DFT results

| Crystal | Case | Functional | Remark | Thermochemical threshold Eth(0 K) [eV] |
|---|---|---|---|---|
| the gas-phase dissociative electron attachment e⁻ + GaH(NMe2) → Ga(NMe2) + H⁻ | - | CCSD(T)//ωB97X-D3(BJ) | not checked against measurements | 0.58 |
| dissociation of an isolated BBr2I molecule into BBrI and Br⁻ upon capture of a free electron | - | PBE0-D3(BJ)//ωB97X-D3(BJ) | not checked against measurements | 0.90 |
| the gas-phase ion-pair formation e⁻ + IrF3(NH2) → IrF3⁻ + NH2⁺ + e⁻ | - | CCSD(T)//ωB97X-D3(BJ) | not checked against measurements; a ground state's spin is unsure | 11.22 |
| gas-phase dissociative electron attachment e⁻ + NbEtF4 → NbEtF3⁻ + F | - | ωB97M-V//ωB97X-D3(BJ) | not checked against measurements; a ground state's spin is unsure | 4.28 |
| gas-phase ion-pair formation e⁻ + GaMe2(CF3) → GaMe(CF3)⁺ + CH3⁻ + e⁻ | - | B2GP-PLYP-D3(BJ)//ωB97X-D3(BJ) | not checked against measurements | 10.26 |
| dissociative electron ionisation of an isolated MoCl3 molecule into MoCl2⁺, atomic chlorine and 2 outgoing electrons | - | PBE0-D3(BJ)//ωB97X-D3(BJ) | not checked against measurements | 12.59 |
| gas-phase reaction e + VO2Cl → VO2 + Cl⁺ + 2e | - | ωB97M-V//ωB97X-D3(BJ) | not checked against measurements | 17.10 |
| the gas-phase dissociative electron attachment e⁻ + SiH2(tBu) → SiH2 + tBu⁻ | - | ωB97M-V//ωB97X-D3(BJ) | not checked against measurements | 2.36 |
| gas-phase ion-pair formation e⁻ + Nb(O)Me → NbO⁺ + CH3⁻ + e⁻ | - | PBE0-D3(BJ)//ωB97X-D3(BJ) | not checked against measurements | 9.84 |
| gas-phase dissociative electron attachment e⁻ + C2HF3 → CHF=CF + F⁻ | parent molecule: trifluoroethylene | ωB97M-V//ωB97X-D3(BJ) | not checked against measurements | 2.21 |
| gas-phase dissociative ionization e⁻ + SnMe3(OSiMe3) → SnMe3⁺ + OSiMe3 + 2 e⁻ | - | B2GP-PLYP-D3(BJ)//ωB97X-D3(BJ) | not checked against measurements | 10.74 |
| polar dissociation of an isolated MgClBr molecule to MgCl⁺ and Br⁻ by electron impact | - | r2SCAN-D4//ωB97X-D3(BJ) | not checked against measurements | 8.55 |
| gas-phase dissociative electron attachment e⁻ + Ru(MeCp)H → RuH + MeCp⁻ | - | PBE0-D3(BJ)//ωB97X-D3(BJ) | not checked against measurements | 2.03 |
| the gas-phase ion-pair formation e⁻ + NbS → Nb⁺ + S⁻ + e⁻ | - | CCSD(T)//ωB97X-D3(BJ) | not checked against measurements; some of this molecule's thresholds have a large triples correction; an atom's spin-orbit lowering may be too small | 10.22 |
| dissociative electron ionisation of an isolated ZnHF molecule into ZnH⁺, atomic fluorine and 2 outgoing electrons | - | CCSD(T)//ωB97X-D3(BJ) | not checked against measurements | 13.40 |
| gas-phase dissociative ionization e⁻ + InMe3(thf) → InMe2(thf)⁺ + CH3 + 2 e⁻ | thf: tetrahydrofuran | ωB97M-V//ωB97X-D3(BJ) | not checked against measurements | 7.69 |
| dissociative electron ionisation of an isolated HfF3Cl molecule into HfF2Cl⁺, atomic fluorine and 2 outgoing electrons | - | B2GP-PLYP-D3(BJ)//ωB97X-D3(BJ) | not checked against measurements | 14.86 |
| electron-induced cleavage of a free VO(OH)2 molecule into neutral VO(OH), the OH⁺ fragment ion and 2 outgoing electrons | - | ωB97M-V//ωB97X-D3(BJ) | not checked against measurements; unsure, as CCSD(T) disagrees | 17.54 |
| gas-phase dissociative ionization e⁻ + BCl2(NHMe) → BCl2⁺ + NHMe + 2 e⁻ | - | r2SCAN-D4//ωB97X-D3(BJ) | not checked against measurements | 12.71 |
| dissociative electron ionisation of an isolated WO2Br molecule into WO2⁺, atomic bromine and 2 outgoing electrons | - | CCSD(T)//ωB97X-D3(BJ) | not checked against measurements; some of this molecule's thresholds have a large triples correction | 12.80 |
| gas-phase dissociative ionization e⁻ + ZnEt(NMe2) → ZnEt⁺ + NMe2 + 2 e⁻ | - | B2GP-PLYP-D3(BJ)//ωB97X-D3(BJ) | not checked against measurements | 9.85 |
| gas-phase ion-pair formation e⁻ + GeMe2F → GeMe2⁺ + F⁻ + e⁻ | - | B2GP-PLYP-D3(BJ)//ωB97X-D3(BJ) | not checked against measurements | 8.83 |
| dissociation of an isolated RuO3 molecule into RuO2 and O⁻ upon capture of a free electron | - | ωB97M-V//ωB97X-D3(BJ) | not checked against measurements; unsure, as CCSD(T) disagrees | 2.40 |
| dissociative electron attachment to gas-phase CoBr3 yielding CoBr2⁻ + Br | - | B2GP-PLYP-D3(BJ)//ωB97X-D3(BJ) | not checked against measurements | -1.60 |
| the gas-phase ion-pair formation e⁻ + InMe2(NH2) → InMe(NH2)⁺ + CH3⁻ + e⁻ | - | r2SCAN-D4//ωB97X-D3(BJ) | not checked against measurements | 8.88 |
| the gas-phase dissociative ionization e⁻ + Mo(cod)(CO) → Mo(CO) + cod⁺ + 2 e⁻ | cod: 1,5-cyclooctadiene | r2SCAN-D4//ωB97X-D3(BJ) | not checked against measurements; the double hybrid and the other functionals disagree | 11.07 |
| electron-impact cracking of CuCl(C2H4) gas to CuCl⁺ + C2H4 + 2e⁻ | - | CCSD(T)//ωB97X-D3(BJ) | not checked against measurements | 11.94 |
| gas-phase ion-pair formation e⁻ + Ir(Me-amd)2 → Ir(Me-amd)⁺ + Me-amd⁻ + e⁻ | Me-amd: N,N'-dimethylacetamidinato | B2GP-PLYP-D3(BJ)//ωB97X-D3(BJ) | not checked against measurements | 9.44 |
| the gas-phase dissociative electron attachment e⁻ + BH(NH2)2 → B(NH2)2 + H⁻ | - | ωB97M-V//ωB97X-D3(BJ) | not checked against measurements | 3.85 |
| gas-phase dissociative ionization e⁻ + Ge(dmamp)2 → Ge(dmamp) + dmamp⁺ (rearranged) + 2 e⁻ | dmamp: 1-dimethylamino-2-methyl-2-propoxo | B2GP-PLYP-D3(BJ)//ωB97X-D3(BJ) | not checked against measurements | 8.82 |
| gas-phase dissociative ionization e⁻ + SbCl2(NMe2) → SbCl2⁺ + NMe2 + 2 e⁻ | - | PBE0-D3(BJ)//ωB97X-D3(BJ) | not checked against measurements | 10.62 |
| gas-phase dissociative electron attachment e⁻ + Se(NHMe)2 → Se(NHMe)⁻ + NHMe | - | ωB97M-V//ωB97X-D3(BJ) | not checked against measurements | 0.75 |